Simulation summary

| Crystal | Symmetry | Functional | Result |
|---|---|---|---|
| trigonal Eu2CaI6 | P-31m | r2SCAN+rVV10 | magnetisation 0.42 T |
| triclinic Ga3O3N | P1 | r2SCAN | electrons per atom (filled shells, Ga 4s) 0.6; band centre from the valence band top (filled shells, Ga 4s) -7.02 eV; electrons per atom (filled shells, Ga 4p) 0.8; band centre from the valence band top (filled shells, Ga 4p) -4.30 eV; electrons per atom (filled shells, O 2p) 4.9; band centre from the valence band top (filled shells, O 2p) -4.06 eV |
| Sr4PbPt4O11 | P-1 | r2SCAN | field gradient Vzz (Pb) -30.6 ×10²¹ V/m²; field gradient's asymmetry (Pb) 0.52 |
| La2Rh3As | R-3m | r2SCAN | reflectance (450 nm) 48 %; reflectance (550 nm) 53 %; reflectance (633 nm) 57 %; reflectance (650 nm) 58 % |
| Mg4Ir7P6 | Im-3m | r2SCAN | unscreened plasma energy of free electrons 2.66 eV; lowest plasmon 22.54 eV; sunlight absorbed by an opaque piece 54 %; daylight through a 10 nm film 20 %; mean interband ε2 from 800 to 2500 nm 14 |
| tetragonal Au7PdBa2 | P-4m2 | r2SCAN | volume 23.6 Å³/atom |
| tetragonal AgZr2Sc2 | I4/mmm | r2SCAN | field gradient Vzz (Sc) -0.57 ×10²¹ V/m²; field gradient's asymmetry (Sc) 0.00; quadrupole coupling size (Sc) 3.01 MHz; highest NQR line (Sc) 0.644 MHz; field gradient Vzz (Zr) 0.21 ×10²¹ V/m²; field gradient's asymmetry (Zr) 0.00 |
| hexagonal V2Ti3Si3 | P63/mcm | r2SCAN | colour CIELAB (L*) 78; colour CIELAB (a*) 3; colour CIELAB (b*) 3; colour CIELAB (C*) 4 |
| cubic Sn2Ti6N | Fm-3m | r2SCAN | field gradient's asymmetry (N) 0.00; quadrupole coupling size (N) 0.111 MHz; highest NQR line (N) 0.083 MHz |
| orthorhombic Zn5Cu5Ca2 | Pmmm | r2SCAN | interband ε2 (0.5 eV) 47; interband ε2 (0.75 eV) 58; interband ε2 (1 eV) 37; interband ε2 (1.25 eV) 19; interband ε2 (1.5 eV) 11; interband ε2 (2 eV) 6.0 |
| BaSrPd2 | Pmc21 | r2SCAN | reflectance (450 nm) 41 %; reflectance (550 nm) 40 %; reflectance (633 nm) 44 %; reflectance (650 nm) 46 % |
| cubic AgCu4La | F-43m | r2SCAN | nearest neighbours (Cu–Cu) 2.52 Å; nearest neighbours (Cu–Ag) 3.00 Å; nearest neighbours (La–Cu) 3.01 Å |
| trigonal Nb2Ti2La3Ba2O15 | P-3c1 | r2SCAN+U | formation energy -3.50 eV/atom |
| orthorhombic ZrIn2F11 | Ibam | r2SCAN | volume 14.1 Å³/atom |
| hexagonal AgTi4C3 | P63/mmc | r2SCAN | formation energy -0.78 eV/atom |
| Hf2Te3S | C2/m | r2SCAN+rVV10 | formation energy -1.16 eV/atom |